* GaAlNP (space group P3m1), (11-20) surface, 3.5 Å film: HSE06 computed minimum vertical band gap 3.421 eV
* InN (indium(III) nitride), (10$\bar{1}$0) surface plane, thickness t = 12.4 Å: r²SCAN computed minimum vertical band gap 0.358 eV; vs measured: bulk InN (P63mc): band gap = 0.7 eV (300 K, direct)